Computed values

LDA predicts that tetragonal CeTiGe(001) surface (P4/nmm, no. 129) (15.5 Å film) has a magnetic moment of 0.08 Bohr magnetons per atom.

rVV10 predicts that a 2D slab of Sn3TeSe8 has an ionization potential of 5.69 eV.

vdW-DF3-opt2 predicts that cubic ZrNbMoIr (F-43m, no. 216) has a ΔE_f of -0.45 eV atom⁻¹.

PBEsol gives tetragonal CrNi4(001) surface (I4/m, no. 87) (3.4 Å film) a workfunction of 4.92 eV.

PBEsol predicts that tetragonal SrHg2In2(100) surface (I4/mmm, no. 139) (4.6 Å film) has a workfunction of 3.98 eV.

MS0 predicts that monoclinic MnGeCl4 (C2/m, no. 12) has a hole effective mass m_h* harmonically averaged over directions of 1.540 m0 and a maximum spin magnetic moment on a single atom of 4.553 μB.

r²SCAN gives tetragonal Ti2Ag5(110) surface (I4/mmm, no. 139) (6.1 Å film) a theoretical band gap of 0.00 eV.

HSEsol predicts that orthorhombic ordered PbS0.4Se0.6 (Immm, no. 71) (remark: doubtful) has a hole effective mass m_h* harmonically averaged over directions of 0.132 m0.

HSE06 predicts that neutral V_Te (site 3 of 4) in orthorhombic InGa4Te7 (Pmn2_1, no. 31) (24-atom cell) (remark: doubtful: a hybrid seldom loses a moment, so this one has probably kept a false state from its start) has a theoretical maximum gap around the Fermi energy of 0.578 eV, a theoretical ε(lowest unoccupied) − ε(highest occupied) of 0.532 eV, a total spin magnetic moment of the cell of 0.000 μB and a maximum spin magnetic moment on a single atom of 0.246 μB.

r²SCAN predicts that orthorhombic SnZrS3(010) surface (Pnma, no. 62) (3.7 Å film) has an ionization potential of 6.43 eV.

PBEsol gives tetragonal La12AlSn3 (P4/mmm, no. 123) an electronic DOS in a window of about ±0.4 eV centered on the Fermi energy of 1.172 states/eV per atom.

PBEsol gives neutral V_Ge (site 2 of 3) in monoclinic ordered Si0.5Ge0.5 (C2, no. 5) (30-atom cell, Ge-rich) a ΔE_f of 2.97 eV.

AM05 predicts that Co_Li in tetragonal LiCa2NTe (P4/mmm, no. 123) (1 in 6) (remark: doubtful: the moment doesn't fit the electron count, so bands are partly filled on this k-mesh) has a total spin magnetic moment of the cell of 2.213 μB and a maximum spin magnetic moment on a single atom of 1.743 μB.

PBEsol predicts that tetragonal HoCuAs2 (P4/nmm, no. 129) has a magnetic moment of 0.93 Bohr magnetons per atom.

HSE12s predicts that monoclinic BaSr2Te2S (C2/c, no. 15) has an average volume per atom of 36.1 Å^3/atom.

r2SCAN+rVV10 predicts that Ni_Ga in orthorhombic Ga2SiO5 (Cmcm, no. 63) (25% Ni) has a theoretical maximum gap around the Fermi energy of 1.000 eV and a theoretical ε(lowest unoccupied) − ε(highest occupied) of 0.373 eV.

r²SCAN predicts that monoclinic Ta2V2CrRh (Pm, no. 6) has an electronic DOS in a window of about ±0.4 eV centered on the Fermi energy of 0.707 states/eV per atom and a mixing energy relative to V4CrRh and Ta4CrRh in the Cmmm structure of 30.24 meV/atom.

HSE06 gives Al_Se in alpha-BiSeO3Cl (1 in 4) an average distance from the dopant site to its 3 nearest neighbors of 1.742 Å and a volume change per atom of 0.068 %.

r²SCAN predicts that a 2D slab of tetragonal NbSiSe (P4/nmm, no. 129) (1 layer) (remark: doubtful: it includes the strain energy of another functional's geometry) has a ΔE_f of -0.74 eV atom⁻¹.

AM05 gives monoclinic ScNiAl4(110) surface (P2_1/m, no. 11) (3.8 Å film) (remark: doubtful) an electronic DOS in a window of about ±0.2 eV centered on the Fermi energy of 0.685 states/eV per atom.

PBEsol predicts that Rb4SeTe (R-3m) (remark: without LO-TO splitting) has a highest optical phonon frequency at Γ of 102 cm^-1.

PBEsol gives neutral V_La (14-fold site) in monoclinic La4Sn2O (P2_1/m, no. 11) (28-atom cell) an electronic DOS in a window of about ±0.4 eV centered on the Fermi energy of 0.780 states/eV per atom.

HSE06+D3 gives rhombohedral HfSn2S3Se3 (R3, no. 146) a theoretical direct band gap of 1.637 eV.

r2SCANh gives Ba2UMnS2O4 (I4/mmm) a magnetic moment of 0.50 Bohr magnetons per atom.